- WRu<sub>3</sub> in P6<sub>3</sub>/mmc, hexagonal: r²SCAN shear modulus 173 GPa, Young's modulus 442 GPa
- Na<sub>2</sub>PtSe<sub>2</sub> in Cmc2<sub>1</sub>, orthorhombic: HSE06+D3 magnetic moment 0.0 μB per atom
- Pd2BiTe in P-6m2, (11-22) surface: RPBE surface energy 0.4 J/m²
- Pb5Cu2(CO3)(SO4)3(OH)6 in Pmn21: r²SCAN density 5.62 g/cm³, energy above competing phases 0 meV/atom, cohesive energy 4.30 eV/atom; vs expt.: density 5.8 g/cm³ (caledonite, specific gravity)